Tl2InBr3 in Cmcm (gap: HSE06, wavelength: 490, thickness: 500) was studied in r2SCAN+rVV10 with independent particles and HSE06's gap, at long wavelengths, where its independent-particle refractive index in the long-wavelength limit equals 2.44 and its static birefringence Δn (IPA) equals 0.144.